| Compound | Space group | System | Theory | Result |
|---|---|---|---|---|
| Sc2In | P63/mmc | (11-20) surface, ending in Sc2In over Sc2In | DFT-r2SCAN | outer atoms move out from slab middle (In) 0.00 Å |
| (01-13) Co$_{4}$Fe$_{3}$Ge$_{2}$ surface | No. 164 | terminated by Co4Fe3Ge2 over Co4Fe3Ge2 | DFT-r2SCAN | outer atoms move out from slab middle (Co) -0.09 Å; outer atoms move out from slab middle (Fe) -0.03 Å; outer atoms move out from slab middle (Ge) 0.15 Å |
| (210) RhTaP surface | No. 62 | terminated by P over Ta | DFT-r2SCAN | outer atoms move out from slab middle (P) -0.02 Å |
| (001) Sc$_{2}$Sr$_{3}$O$_{5}$Te surface | No. 123 | terminated by half a plane of Te over Sr | DFT-r2SCAN | outer atoms move out from slab middle (Te) -0.29 Å |
| CrV2S4 | C2/m | (20-1) surface, ending in S over VS | DFT-r2SCAN | outer atoms move out from slab middle (S) 0.02 Å |
| Ru2FeSi | Fm-3m | (110) surface, ending in Ru2FeSi over Ru2FeSi | DFT-r2SCAN | outer atoms move out from slab middle (Ru) -0.08 Å; outer atoms move out from slab middle (Fe) 0.07 Å; outer atoms move out from slab middle (Si) -0.05 Å |
| Ca6Ga2O | P21/c | (10-1) surface, ending in Ca over Ca and Ca | DFT-r2SCAN | outer atoms move out from slab middle (Ca) -0.03 Å |
| (130) PtCaO$_{3}$ surface | No. 63 | terminated by CaO over 2 O | DFT-r2SCAN | outer atoms move out from slab middle (Ca) -0.06 Å; outer atoms move out from slab middle (O) 0.04 Å |